SiC (Pnnm) by G0W0 from r2SCAN => theoretical minimum direct band gap (G0W0+SOC) 4.12 eV, theoretical energy difference between the lowest direct and fundamental quasiparticle gaps (G₀W₀ including spin–orbit coupling) 0.51 eV
Bi2Ge3O9 (P63/m) by G0W0 from r2SCAN (with r2SCAN's spin-orbit coupling added) => theoretical minimum direct band gap (G0W0+SOC) 5.32 eV, theoretical energy difference between the lowest direct and fundamental quasiparticle gaps (G₀W₀ including spin–orbit coupling) 0.00 eV